Computed values

Crystal & System & Functional & Remark & Result \\
\hline
oxidation of the Ga–P bond in the GaP cluster model Ga(OH)2(H2O)-PH2 by H2O2 in aqueous solution & microsolvated by 3 additional H2O, c(etchant) = 1 mol/L, oxidation in multiple steps & LC-ωPBE-D3(BJ)/SMD//B3LYP-D4 & this method missed its lab check; the metal has fewer neighbors than in many solids, so may react far more easily than its film; the metal may hold too few waters; ωB97M-V's barriers on metals are below measured ones & free energy of activation ΔG_act (25 °C, max. rise from reactants or any prior minimum) 138.8 kJ/mol; log10 k (Eyring, per bond, k in s⁻¹, 25 °C, 1 M etchant) -11.5 \\
the aqueous cleavage of the Ti-O bond of Ti(OH)3-OTi(OH)3 (a cluster model of TiO2) by H2PO4⁻ & 3 further explicit waters, etchant at 1 mol/L, an alternative to the lowest path found, a path on which the metal first binds the new group & r2SCAN-D4/SMD//B3LYP-D4 & this method missed its lab check; the metal has fewer neighbors than in many solids, so may react far more easily than its film; the metal may hold too few waters; ωB97M-V's barriers on metals are below measured ones; forms with a further bridge, which can be much lower, were left out & free energy of activation ΔG_act (25 °C, max. rise from reactants or any prior minimum) 52.1 kJ/mol \\
H3PO4-induced splitting of SiH2(GeH3)-GeH3 (SiGe model cluster) at its Si–Ge bond under aqueous conditions & 3 additional explicit water molecules, 1 M etchant, direct pathway without an adduct, not the lowest path found & r2SCAN-D4/SMD//B3LYP-D4 & this method missed its lab check; ωB97M-V's barriers for Ge and SiGe are far above those from measured etch rates & free energy of activation ΔG_act (25 °C, max. rise from reactants or any prior minimum) 114.1 kJ/mol \\
the aqueous cleavage of the Ge-Si bond of GeH(SiH3)F-SiH3 (a cluster model of SiGe) by OH⁻ & 3 further explicit waters, etchant at 1 mol/L, associative path & ωB97M-V/SMD//B3LYP-D4 & this method missed its lab check; rough, as its top isn't a saddle; a lower path may exist; ωB97M-V's barriers for Ge and SiGe are far above those from measured etch rates & free energy of activation ΔG_act (25 °C, max. rise from reactants or any prior minimum) 153.4 kJ/mol; log10 k (Eyring, per bond, k in s⁻¹, 25 °C, 1 M etchant) -14.1; log10 of the dilute-limit bimolecular TST rate constant per bond in M⁻¹ s⁻¹ at 25 °C -12.2 \\
aqueous-phase reaction of H2O2 with the hafnium silicate model cluster HfF3–OSi(OH)3 that breaks the Hf–O bond but preserves the O–O bond & microsolvated by 3 extra waters, 1 mol/L etchant, metal binds the entering ligand first & PBE0-D3(BJ)/SMD//B3LYP-D4 & this method missed its lab check; the metal has fewer neighbors than in many solids, so may react far more easily than its film; the metal may hold too few waters; ωB97M-V's barriers on metals are below measured ones; forms with a further bridge, which can be much lower, were left out & free energy of activation ΔG_act (25 °C, max. rise from reactants or any prior minimum) 58.0 kJ/mol; log10 k (Eyring, per bond, k in s⁻¹, 25 °C, 1 M etchant) 2.6 \\
the aqueous cleavage of the Si-C bond of Si(OH)3-CH2SiH3 (a cluster model of SiC or SiCO) by HF & no further explicit waters, etchant at 1 mol/L, an alternative to the lowest path found, direct path with no adduct & ωB97M-V/C-PCM//B3LYP-D4 & this method missed its lab check & free energy of activation ΔG_act (25 °C, max. rise from reactants or any prior minimum) 164.1 kJ/mol \\
aqueous cleavage of the Zn-O bond of Zn(OH)(H2O)2-OZn(OH)(H2O)2 (a cluster model of an oxide of In, Ga, Zn or Sn, such as IGZO or ITO) by H2O2 (keeping its O-O bond) & microsolvated by 3 extra waters, 1 mol/L etchant, metal binds the entering ligand first & ωB97M-V/C-PCM//B3LYP-D4 & this method missed its lab check; the metal has fewer neighbors than in many solids, so may react far more easily than its film; the metal may hold too few waters; ωB97M-V's barriers on metals are below measured ones; forms with a further bridge, which can be much lower, were left out & free energy of activation ΔG_act (25 °C, max. rise from reactants or any prior minimum) 27.9 kJ/mol; log10 k (Eyring, per bond, k in s⁻¹, 25 °C, 1 M etchant) 7.9 \\
HBr-induced splitting of Al(OH)2(H2O)-NHAl(OH)2(H2O) (AlN model cluster) at its Al–N bond under aqueous conditions & 1 M pre-complexed etchant, +3 explicit H2O, direct reaction, no adduct formed & ωB97M-V/C-PCM//B3LYP-D4 & this method missed its lab check; the metal has fewer neighbors than in many solids, so may react far more easily than its film; the metal may hold too few waters; ωB97M-V's barriers on metals are below measured ones; forms with a further bridge, which can be much lower, were left out & free energy of activation ΔG_act (25 °C, max. rise from reactants or any prior minimum) 57.3 kJ/mol; lg(k/s⁻¹) per bond from Eyring theory at 25 °C and c(preassociated etchant) = 1 mol/L 2.8 \\
wet-etch step in which aqueous HF2⁻ cleaves SiCl3-Cl at the Si-Cl bond & explicit solvation by 3 further H2O, 1 mol dm⁻³ etchant, associative mechanism as an alternative to the lowest route found & ωB97M-V/SMD//B3LYP-D4 & this method missed its lab check & free energy of activation ΔG_act (25 °C, max. rise from reactants or any prior minimum) 50.9 kJ/mol \\
Si-Sn bond breaking by F⁻(aq) in SiGeSn modeled as a SiH3-SnH3 cluster & explicit solvation by 3 further H2O, 1 mol dm⁻³ etchant, by an associative mechanism & r2SCAN-D4/SMD//B3LYP-D4 & this method missed its lab check & free energy of activation ΔG_act (25 °C, max. rise from reactants or any prior minimum) 54.5 kJ/mol; log10 k (Eyring, per bond, k in s⁻¹, 25 °C, 1 M etchant) 3.2 \\
the aqueous cleavage of the Si-N bond of Si(CH3)3-NHSiH3 (a cluster model of SiCN) by H3PO4 & 3 further explicit waters, etchant at 1 mol/L, direct path with no adduct & ωB97M-V/C-PCM//B3LYP-D4 & this method missed its lab check; ωB97M-V's Si-N barriers are far below those from measured etch rates & free energy of activation ΔG_act (25 °C, max. rise from reactants or any prior minimum) 60.9 kJ/mol; log10 k (Eyring, per bond, k in s⁻¹, 25 °C, 1 M etchant) 2.1 \\
H2O2-mediated cleavage of the Zr–N bond in aqueous solution (O–O bond preserved, oxidised zirconium nitride surface modelled as a ZrF3-NHZr(OH)3 cluster) & microsolvated by 3 extra waters, 1 mol/L etchant, metal binds the entering ligand first & PBE0-D3(BJ)/SMD//B3LYP-D4 & this method missed its lab check; the metal has fewer neighbors than in many solids, so may react far more easily than its film; the metal may hold too few waters; ωB97M-V's barriers on metals are below measured ones; forms with a further bridge, which can be much lower, were left out & free energy of activation ΔG_act (25 °C, max. rise from reactants or any prior minimum) 45.6 kJ/mol; log10 k (Eyring, per bond, k in s⁻¹, 25 °C, 1 M etchant) 4.8 \\
Y-O bond breaking by F⁻(aq) in Y2O3 modeled as an Y(OH)F(H2O)-OY(OH)2(H2O) cluster & extra explicit H2O: 3, etchant: 1 mol/L, path: alternative to lowest found, mechanism: metal binds incoming group first & PBE0-D3(BJ)/SMD//B3LYP-D4 & this method missed its lab check; the metal has fewer neighbors than in many solids, so may react far more easily than its film; the metal may hold too few waters; ωB97M-V's barriers on metals are below measured ones; forms with a further bridge, which can be much lower, were left out & free energy of activation ΔG_act (25 °C, max. rise from reactants or any prior minimum) 44.5 kJ/mol \\
aqueous cleavage of the Si-Si bond of SiF-Si under the dimer of a nine-atom cage cut from Si(100) and capped with H (a cluster model of silicon) by HF & explicit solvation by 3 further H2O, 1 mol dm⁻³ etchant, by an associative mechanism & ωB97M-V/SMD//B3LYP-D4 & this method missed its lab check & free energy of activation ΔG_act (25 °C, max. rise from reactants or any prior minimum) 81.8 kJ/mol; log10 k (Eyring, per bond, k in s⁻¹, 25 °C, 1 M etchant) -1.5; log10 of the dilute-limit bimolecular TST rate constant per bond in M⁻¹ s⁻¹ at 25 °C -1.5 \\
aqueous cleavage of the Si-N bond of SiF-NH at a corner of the cage Si4(NH)6, whose other corners bear H (a cluster model of silicon nitride) by water & competing associative path, not the lowest found, 3 extra explicit waters, pure water & PBE0-D3(BJ)/SMD//B3LYP-D4 & this method missed its lab check; ωB97M-V's Si-N barriers are far below those from measured etch rates & free energy of activation ΔG_act (25 °C, max. rise from reactants or any prior minimum) 74.6 kJ/mol \\
H3PO4-facilitated water attack on cluster-modeled SiCN (Si(NH2)3-NHSi(CH3)3) with Si-N bond rupture in an aqueous medium & explicit solvation by 3 further H2O, 1 mol dm⁻³ etchant, associative mechanism as an alternative to the lowest route found & ωB97M-V/SMD//B3LYP-D4 & this method missed its lab check; ωB97M-V's Si-N barriers are far below those from measured etch rates & free energy of activation ΔG_act (25 °C, max. rise from reactants or any prior minimum) 91.9 kJ/mol \\
aqueous cleavage of the In-O bond of In(OH)2(H2O)-OZn(OH)(H2O)2 (a cluster model of an oxide of In, Ga, Zn or Sn, such as IGZO or ITO) by water & extra explicit H2O: 3, medium: pure water, reaction: hydrolysis & LC-ωPBE-D3(BJ)/SMD//B3LYP-D4 & this method missed its lab check; the metal has fewer neighbors than in many solids, so may react far more easily than its film; the metal may hold too few waters; ωB97M-V's barriers on metals are below measured ones; forms with a further bridge, which can be much lower, were left out & free energy of activation ΔG_act (25 °C, max. rise from reactants or any prior minimum) 39.8 kJ/mol; log10 of the reaction rate per bond in 1/s from the Eyring equation for pure water at 25 °C 5.8 \\
SiH(GeH3)(OH)-GeH3 + CH3C(O)OOH reaction in water (Si-Ge bond oxidation, cluster model of SiGe) & microsolvated by 3 additional H2O, c(etchant) = 1 mol/L, oxidation in multiple steps & LC-ωPBE-D3(BJ)/SMD//B3LYP-D4 & this method missed its lab check; ωB97M-V's barriers for Ge and SiGe are far above those from measured etch rates & free energy of activation ΔG_act (25 °C, max. rise from reactants or any prior minimum) 97.3 kJ/mol; log10 k (Eyring, per bond, k in s⁻¹, 25 °C, 1 M etchant) -4.3 \\
the aqueous cleavage of the Si-N bond of Si(NH2)2(OH)-NHSiH3 (a cluster model of silicon nitride) by HF with H3PO4 & 3 further explicit waters, etchant at 1 mol/L, its parts already together, an alternative to the lowest path found, associative path & ωB97M-V/C-PCM//B3LYP-D4 & this method missed its lab check; ωB97M-V's Si-N barriers are far below those from measured etch rates & free energy of activation ΔG_act (25 °C, max. rise from reactants or any prior minimum) 63.4 kJ/mol \\
Si(GeH3)2(OH)-H + H2O (aqueous Si-H cleavage, SiGe cluster model) & associative pathway in pure water, 3 extra explicit H2O & r2SCAN-D4/SMD//B3LYP-D4 & this method missed its lab check & free energy of activation ΔG_act (25 °C, max. rise from reactants or any prior minimum) 81.9 kJ/mol; log10 of the reaction rate per bond in 1/s from the Eyring equation for pure water at 25 °C -1.6 \\
cleavage of the Y–O bond by aqueous OH⁻ in the YCl2(H2O)-OY(OH)2(H2O) cluster model of Y2O3 & 1 M etchant, +3 explicit H2O, hydrolytic cleavage & PBE0-D3(BJ)/SMD//B3LYP-D4 & this method missed its lab check; rough, as its top isn't a saddle; the metal has fewer neighbors than in many solids, so may react far more easily than its film; the metal may hold too few waters; ωB97M-V's barriers on metals are below measured ones; forms with a further bridge, which can be much lower, were left out & free energy of activation ΔG_act (25 °C, max. rise from reactants or any prior minimum) 41.8 kJ/mol; log10 k (Eyring, per bond, k in s⁻¹, 25 °C, 1 M etchant) 5.5 \\
cleavage of the Ge–Ge bond in the Ge cluster model Ge(GeH3)(OH)2-GeH3 by aqueous HF2⁻ & 3 additional explicit water molecules, 1 M etchant, direct pathway without an adduct, not the lowest path found & LC-ωPBE-D3(BJ)/SMD//B3LYP-D4 & this method missed its lab check; ωB97M-V's barriers for Ge and SiGe are far above those from measured etch rates & free energy of activation ΔG_act (25 °C, max. rise from reactants or any prior minimum) 158.7 kJ/mol \\
HF-induced splitting of Ge(GeH3)2(OH)-SiH3 (SiGe model cluster) at its Ge–Si bond under aqueous conditions & 3 additional explicit water molecules, 1 M etchant, direct pathway without adduct formation & LC-ωPBE-D3(BJ)/SMD//B3LYP-D4 & this method missed its lab check; ωB97M-V's barriers for Ge and SiGe are far above those from measured etch rates & free energy of activation ΔG_act (25 °C, max. rise from reactants or any prior minimum) 163.9 kJ/mol; log10 k (Eyring, per bond, k in s⁻¹, 25 °C, 1 M etchant) -15.9 \\
aqueous cleavage of the Zn-O bond of Zn(OH)(H2O)2-OZn(OH)(H2O)2 (a cluster model of an oxide of In, Ga, Zn or Sn, such as IGZO or ITO) by acid hydrolysis with H3O⁺ & 1 M etchant, +3 explicit H2O, hydrolytic cleavage & ωB97M-V/SMD//B3LYP-D4 & this method missed its lab check; a structure keeps a stray imaginary mode; the metal has fewer neighbors than in many solids, so may react far more easily than its film; the metal may hold too few waters; ωB97M-V's barriers on metals are below measured ones; forms with a further bridge, which can be much lower, were left out & free energy of activation ΔG_act (25 °C, max. rise from reactants or any prior minimum) 28.6 kJ/mol; log10 k (Eyring, per bond, k in s⁻¹, 25 °C, 1 M etchant) 7.8 \\
aqueous-phase Si–N bond breaking by HCl in silicon nitride modeled by the Si(NHSiH3)2F-NHSiH3 cluster & associative mechanism, not the lowest pathway located, 3 additional explicit waters, preformed etchant complex at 1 mol/L & LC-ωPBE-D3(BJ)/SMD//B3LYP-D4 & this method missed its lab check; ωB97M-V's Si-N barriers are far below those from measured etch rates & free energy of activation ΔG_act (25 °C, max. rise from reactants or any prior minimum) 54.6 kJ/mol \\
aqueous oxidation of the Si-Si bond of Si(SiH3)(OH)2-SiH3 (a cluster model of silicon) by peracetic acid with HF & 3 extra explicit H2O, preassociated etchant at 1 mol/L, multistep oxidation & ωB97M-V/SMD//B3LYP-D4 & this method missed its lab check & free energy of activation ΔG_act (25 °C, max. rise from reactants or any prior minimum) 79.2 kJ/mol; lg(k/s⁻¹) per bond from Eyring theory at 25 °C and c(preassociated etchant) = 1 mol/L -1.1 \\
hydrolytic cleavage of the Si-C bond in aqueous Si(OSiH3)(OH)2-CH3 (a cluster representing a low-k OSG dielectric) & extra explicit H2O: 3, medium: pure water, mechanism: direct with no adduct, not the lowest path found & r2SCAN-D4/SMD//B3LYP-D4 & this method missed its lab check & free energy of activation ΔG_act (25 °C, max. rise from reactants or any prior minimum) 181.3 kJ/mol \\
aqueous cleavage of the Si-C bond of SiF-CH2 at a corner of the cage Si4(CH2)6, whose other corners bear H (a cluster model of SiC) by acid hydrolysis with H3O⁺ & 3 additional explicit water molecules, 1 M etchant, direct pathway without an adduct, not the lowest path found & ωB97M-V/C-PCM//B3LYP-D4 & this method missed its lab check; rough, as a constrained structure stands in for a saddle; probably too high, as the hydronium must stay beside the bond & free energy of activation ΔG_act (25 °C, max. rise from reactants or any prior minimum) 194.4 kJ/mol \\
HF-induced splitting of Sc(OH)2(H2O)-OSc(OH)2(H2O) (Sc2O3 model cluster) at its Sc–O bond under aqueous conditions & microsolvated by 3 extra waters, 1 mol/L etchant, metal binds the entering ligand first & LC-ωPBE-D3(BJ)/SMD//B3LYP-D4 & this method missed its lab check; the metal has fewer neighbors than in many solids, so may react far more easily than its film; the metal may hold too few waters; ωB97M-V's barriers on metals are below measured ones; forms with a further bridge, which can be much lower, were left out & free energy of activation ΔG_act (25 °C, max. rise from reactants or any prior minimum) 52.8 kJ/mol; log10 k (Eyring, per bond, k in s⁻¹, 25 °C, 1 M etchant) 3.5 \\
cleavage of the Ge–O bond by H2O2 (O–O bond retained) in water for the GeCl(OH)2-OGeH3 cluster model of GeO2 & explicit solvation by 3 further H2O, 1 mol dm⁻³ etchant, by an associative mechanism & ωB97M-V/C-PCM//B3LYP-D4 & this method missed its lab check & free energy of activation ΔG_act (25 °C, max. rise from reactants or any prior minimum) 45.4 kJ/mol; log10 k (Eyring, per bond, k in s⁻¹, 25 °C, 1 M etchant) 4.8 \\
hydrolytic cleavage of the Si-O bond in aqueous Si(CH3)2(OH)-OSi(OH)3 (a cluster representing a low-k OSG dielectric) & associative pathway in pure water, 3 extra explicit H2O & ωB97M-V/C-PCM//B3LYP-D4 & this method missed its lab check & free energy of activation ΔG_act (25 °C, max. rise from reactants or any prior minimum) 139.5 kJ/mol; log10 of the reaction rate per bond in 1/s from the Eyring equation for pure water at 25 °C -11.6 \\
the aqueous oxidation of the Si-Si bond of Si(SiH3)(OH)2-SiH3 (a cluster model of silicon) by H2O2 with HF & 3 further explicit waters, etchant at 1 mol/L, its parts already together, multistep oxidation & ωB97M-V/C-PCM//B3LYP-D4 & this method missed its lab check & free energy of activation ΔG_act (25 °C, max. rise from reactants or any prior minimum) 93.6 kJ/mol; lg(k/s⁻¹) per bond from Eyring theory at 25 °C and c(preassociated etchant) = 1 mol/L -3.6 \\